{"formula": "Ti3PN", "sg": "Cmcm", "xc": "r2SCAN meta-GGA", "remark": "metallic, and in good metals electrons carry most of the heat", "K/G": 1.62, "longitudinal wave velocity [km/s]": 8.59, "S-wave velocity V_S [km/s]": 5.00, "average sound velocity [km/s]": 5.54, "Debye temp. [K]": 710, "minimum phonon thermal conductivity [W/m-K]": 1.9}